Computed values

r²SCAN run on Ti2RhGa [Cmmm] finished: unscreened plasma energy of free electrons = 4.59 eV, least unscreened plasma energy over polarisations = 3.67 eV, lowest plasmon = 15.94 eV, sunlight absorbed by an opaque piece = 40 %, daylight through a 10 nm film = 19 %, width of hyperbolic range = 0.00 eV
r²SCAN run on Hf-In compound Hf2In5 [P4/mbm] finished: unscreened plasma energy of free electrons = 3.40 eV, least unscreened plasma energy over polarisations = 2.25 eV, lowest plasmon = 13.33 eV, sunlight absorbed by an opaque piece = 41 %, daylight through a 10 nm film = 20 %, width of hyperbolic range = 0.00 eV
r²SCAN run on Zr4C2O [C2/m] finished: unscreened plasma energy of free electrons = 3.18 eV, least unscreened plasma energy over polarisations = 2.45 eV, lowest plasmon = 15.77 eV, sunlight absorbed by an opaque piece = 52 %, daylight through a 10 nm film = 34 %, width of hyperbolic range = 0.00 eV
r²SCAN run on zirconium palladium arsenide (ZrPd4As2) [P4_2/mnm] finished: unscreened plasma energy of free electrons = 3.75 eV, least unscreened plasma energy over polarisations = 3.47 eV, lowest plasmon = 16.70 eV, plasmonic quality −ε1/ε2 at 633 nm = 0.20, sunlight absorbed by an opaque piece = 42 %, daylight through a 10 nm film = 31 %
r²SCAN run on strontium gold germanide (SrAu6Ge3) [R3] finished: unscreened plasma energy of free electrons = 3.63 eV, least unscreened plasma energy over polarisations = 3.51 eV, lowest plasmon = 11.26 eV, plasmonic quality −ε1/ε2 at 633 nm = 0.04, sunlight absorbed by an opaque piece = 39 %, daylight through a 10 nm film = 22 %
r²SCAN run on Mn-Co compound MnCo8 [I4/mmm] finished: unscreened plasma energy of free electrons = 6.28 eV, least unscreened plasma energy over polarisations = 6.14 eV, lowest plasmon = 12.03 eV, plasmonic quality −ε1/ε2 at 633 nm = 0.38, sunlight absorbed by an opaque piece = 33 %, daylight through a 10 nm film = 21 %
r²SCAN run on Sc3SbN2 [P6_3/mmc] finished: unscreened plasma energy of free electrons = 4.82 eV, least unscreened plasma energy over polarisations = 3.14 eV, lowest plasmon = 13.84 eV, plasmonic quality −ε1/ε2 at 633 nm = 0.59, sunlight absorbed by an opaque piece = 41 %, daylight through a 10 nm film = 48 %
r²SCAN+rVV10 run on magnesium indium selenide (MgIn5Se8) [F-43m] finished: unscreened plasma energy of free electrons = 2.75 eV, lowest plasmon = 1.06 eV, width of clear window above plasmon = 1.32 eV, sunlight absorbed by an opaque piece = 72 %, daylight through a 10 nm film = 80 %, mean interband ε2 from 800 to 2500 nm = 0.91
r²SCAN run on Nb-Mo-Cr compound Nb6MoCr [I4/mmm] finished: unscreened plasma energy of free electrons = 6.44 eV, least unscreened plasma energy over polarisations = 5.44 eV, lowest plasmon = 10.68 eV, plasmonic quality −ε1/ε2 at 633 nm = 0.09, sunlight absorbed by an opaque piece = 32 %, daylight through a 10 nm film = 17 %
r²SCAN run on nickel ruthenium arsenide (NiRu3As4) [Pm] finished: unscreened plasma energy of free electrons = 2.80 eV, least unscreened plasma energy over polarisations = 2.09 eV, lowest plasmon = 22.07 eV, sunlight absorbed by an opaque piece = 49 %, daylight through a 10 nm film = 23 %, width of hyperbolic range = 0.00 eV
r²SCAN run on titanium chromium phosphide (TiCrP) [P-62m] finished: unscreened plasma energy of free electrons = 2.04 eV, least unscreened plasma energy over polarisations = 1.82 eV, lowest plasmon = 21.88 eV, sunlight absorbed by an opaque piece = 42 %, daylight through a 10 nm film = 15 %, width of hyperbolic range = 0.00 eV
r²SCAN run on Au-Ga-Sn compound Au6GaSn2 [C2/m] finished: unscreened plasma energy of free electrons = 5.70 eV, least unscreened plasma energy over polarisations = 4.93 eV, lowest plasmon = 11.21 eV, plasmonic quality −ε1/ε2 at 633 nm = 0.70, sunlight absorbed by an opaque piece = 28 %, daylight through a 10 nm film = 21 %
r²SCAN run on Ca-Pd-Pt compound CaPdPt [Imma] finished: unscreened plasma energy of free electrons = 4.38 eV, least unscreened plasma energy over polarisations = 3.83 eV, lowest plasmon = 9.23 eV, plasmonic quality −ε1/ε2 at 633 nm = 0.63, sunlight absorbed by an opaque piece = 38 %, daylight through a 10 nm film = 32 %
r²SCAN run on Y-Ni-Sn compound YNi4Sn12 [Im-3] finished: unscreened plasma energy of free electrons = 3.43 eV, lowest plasmon = 14.29 eV, plasmonic quality −ε1/ε2 at 633 nm = 0.37, sunlight absorbed by an opaque piece = 32 %, daylight through a 10 nm film = 14 %, mean interband ε2 from 800 to 2500 nm = 59
r²SCAN run on Mg-Cu-Ga compound MgCu6Ga6 [Immm] finished: unscreened plasma energy of free electrons = 5.60 eV, least unscreened plasma energy over polarisations = 5.41 eV, lowest plasmon = 14.77 eV, plasmonic quality −ε1/ε2 at 633 nm = 0.50, sunlight absorbed by an opaque piece = 26 %, daylight through a 10 nm film = 15 %
r²SCAN run on Hf-Mn-Sn compound HfMn4Sn [F-43m] finished: unscreened plasma energy of free electrons = 2.17 eV, lowest plasmon = 16.88 eV, sunlight absorbed by an opaque piece = 41 %, daylight through a 10 nm film = 19 %, mean interband ε2 from 800 to 2500 nm = 43
r²SCAN run on Nb-Rh-Pt compound Nb12RhPt3 [Pmmm] finished: unscreened plasma energy of free electrons = 2.51 eV, least unscreened plasma energy over polarisations = 2.41 eV, lowest plasmon = 14.02 eV, plasmonic quality −ε1/ε2 at 633 nm = 0.14, sunlight absorbed by an opaque piece = 32 %, daylight through a 10 nm film = 10 %
r²SCAN run on Sr-Mg-In compound SrMg5In2 [Immm] finished: unscreened plasma energy of free electrons = 4.47 eV, least unscreened plasma energy over polarisations = 4.33 eV, lowest plasmon = 10.70 eV, plasmonic quality −ε1/ε2 at 633 nm = 0.37, sunlight absorbed by an opaque piece = 35 %, daylight through a 10 nm film = 17 %
r²SCAN run on Zr-Ir-In compound ZrIrIn [P-62m] finished: unscreened plasma energy of free electrons = 1.88 eV, least unscreened plasma energy over polarisations = 1.79 eV, lowest plasmon = 14.92 eV, sunlight absorbed by an opaque piece = 49 %, daylight through a 10 nm film = 17 %, width of hyperbolic range = 0.00 eV
r²SCAN run on Ca3In8 [C2/m] finished: unscreened plasma energy of free electrons = 5.30 eV, least unscreened plasma energy over polarisations = 4.07 eV, lowest plasmon = 11.35 eV, plasmonic quality −ε1/ε2 at 633 nm = 0.44, sunlight absorbed by an opaque piece = 29 %, daylight through a 10 nm film = 19 %
r²SCAN run on Y3CBi [Pm-3m] finished: unscreened plasma energy of free electrons = 4.60 eV, lowest plasmon = 14.67 eV, plasmonic quality −ε1/ε2 at 633 nm = 0.12, sunlight absorbed by an opaque piece = 51 %, daylight through a 10 nm film = 53 %, mean interband ε2 from 800 to 2500 nm = 17
r²SCAN run on Zr-Pd-Zn compound Zr3PdZn2 [P4mm] finished: unscreened plasma energy of free electrons = 3.02 eV, least unscreened plasma energy over polarisations = 2.14 eV, lowest plasmon = 14.43 eV, sunlight absorbed by an opaque piece = 43 %, daylight through a 10 nm film = 19 %, width of hyperbolic range = 0.00 eV
r²SCAN run on Ta-V-Mo compound TaV5Mo4 [P4/mmm] finished: unscreened plasma energy of free electrons = 6.42 eV, least unscreened plasma energy over polarisations = 5.22 eV, lowest plasmon = 11.25 eV, sunlight absorbed by an opaque piece = 33 %, daylight through a 10 nm film = 15 %, width of hyperbolic range = 0.00 eV
r²SCAN run on Ba-Ag-Ga-Sn compound Ba2Ag4GaSn3 [P-4m2] finished: unscreened plasma energy of free electrons = 4.71 eV, least unscreened plasma energy over polarisations = 3.97 eV, lowest plasmon = 10.77 eV, plasmonic quality −ε1/ε2 at 633 nm = 0.66, sunlight absorbed by an opaque piece = 38 %, daylight through a 10 nm film = 47 %